Simulation summary

At the PBEsol level, interstitial N at the Σ5 (310)[001] symmetric tilt grain boundary in θ-CuAl2 (one solute atom per 0.91 nm²) (remark: not checked against measurements) shows an energy of the solute at its most stable segregation site minus that at an interstitial site in bulk CuAl2 of -0.16 eV.